Computed values

- PrY3Zn2 in P4/mmm: GGA-PBEsol non-f band gap (PBEsol, valence from the Hubbard-I limit) 0.0 eV